Calculated properties

| Formula | Space group | System | Theory | Specific surface energy [J m⁻²] |
|---|---|---|---|---|
| Nb$_{2}$KS$_{4}$ (0001) | No. 187 | another cut of the same face | DFT-r2SCAN | 0.65 |
| AuLaGe (10$\bar{1}$3) | No. 186 | - | DFT-PBE | 0.95 |
| Ti$_{10}$ScAs$_{12}$ (0001) | No. 160 | - | DFT-r2SCAN | 0.32 |
| PaLiO$_{3}$ (001) | No. 141 | - | r2SCAN+rVV10 | 0.51 |
| HgSb$_{2}$O$_{6}$ (0001) | No. 162 | - | r2SCAN+rVV10 | 0.74 |
| NaIn2Cl3 | Cmmm | (010) surface | r2SCAN+rVV10 | 0.19 |
| Au5Sn | P-62m | (0001) surface | DFT-r2SCAN | 0.63 |
| PtPdMg (111) | No. 65 | - | DFT-r2SCAN | 1.60 |
| SrAgSF | P4/nmm | (102) surface | DFT-r2SCAN | 0.56 |
| alpha-WP$_{2}$ (20$\bar{1}$) | - | - | DFT-r2SCAN | 1.14 |
| ordered GeTe$_{0.5}$Se$_{0.5}$S (001) | No. 1 | - | r2SCAN+rVV10 | 0.42 |
| WAs$_{2}$ (20$\bar{1}$) | No. 12 | - | DFT-r2SCAN | 0.57 |
| ScHfOs2 | Fm-3m | (311) surface, another cut | DFT-r2SCAN | 2.70 |
| AlCuAcSi$_{2}$ (100) | No. 107 | - | DFT-r2SCAN | 0.93 |
| ZnIr$_{2}$Zr$_{2}$ (001) | No. 71 | - | DFT-r2SCAN | 1.98 |
| monoclinic LaBO$_{3}$ (111) | - | - | r2SCAN+rVV10 | 0.99 |